As on Ga's site near the interface of Al2O3 on As-terminated In0.5Ga0.5As(001), 2.2 Å into the In0.5Ga0.5As from interface 2, the lower As-terminated (001) face of In0.5Ga0.5As against Al2O3, at a site bonded to 4 As; r2SCAN meta-GGA (remark: one site in one model; one charge is only metastable; includes a wider rearrangement of the stack; the same calculation in HSE06 missed its lab check); ε(+2/+1) − E_VBM, In0.5Ga0.5As: -0.02 eV